Calculated properties

An O atom (bonded to 3 In and 1 Zn; 3.89 Å from the defect) at an O vacancy holding one H (charge +1; as H on metal; the missing O was bonded to 4 In; nearest metals In at 2.2 Å, In at 2.3 Å, In at 2.5 Å, In at 2.7 Å and Zn at 2.9 Å) in amorphous In-Zn oxide (In:Zn = 5:1) was studied in DFT (r2SCAN) (remark: not checked against measurements; a learned potential made the glass; without the cell's charged background, about 0.2 eV higher per unit of positive charge; with the core hole its sign may differ), where its initial-state O 1s binding-energy shift (relative to its element's mean in the defect-free film) equals -0.53 eV and its initial-state O 1s binding-energy shift (relative to the same atom without the defect) equals -0.03 eV. thermal ALD of NiSi on Ni/Si-terminated NiSi(111) from NiCp2, then SiCl4, then H2 (doses: 10 Pa for 2 s then 100 Pa for 10 s then 100 Pa for 10 s, with 5 s purges) was studied in a mean-field microkinetic model on rev-vdW-DF2 (worse than guessing on published processes) (remark: this model missed its lab check; the model has no sink for the precursor's carbon, so any that stays limits growth; no growth of NiSi; that may be false, as this functional puts deposition too far uphill), where its net Ni growth per cycle (100 °C) equals 0.00 atoms/nm² and its net Si growth per cycle (100 °C) equals 0.00 atoms/nm². Within RPBE ΔSCF on r2SCAN+rVV10 geometries, a surface W atom (bonded to H and 10 W; level with the adsorbate-free surface's top heavy atom; one of 4 alike) beside reacted H2S (split into S (on W) and 2 × H (on W)) on bare W(110) surface (adsorbate coverage of 0.88 per nm²) (remark: its lab check passed, but had no case like this; other products may be lower) is found to have a core-level W 4f7/2 binding energy (from the Fermi level, calibrated to one measured line) of 31.20 eV and a core-level W 4f7/2 binding-energy shift (relative to the substrate's own line) of -0.19 eV. the ruthenium–osmium neutral-atom pair in isolation (lowest electronic state found, relative to the separated-atom limit) was studied in scalar-relativistic ωB97M-V (remark: not checked against measurements), where its interaction energy (0.4 Å apart) equals 7581.8 eV, its interaction energy (0.45 Å apart) equals 5260.1 eV, its interaction energy (0.5 Å apart) equals 3716.8 eV, its interaction energy (0.6 Å apart) equals 2001.3 eV, its interaction energy (0.7 Å apart) equals 1146.4 eV and its interaction energy (0.8 Å apart) equals 667.4 eV.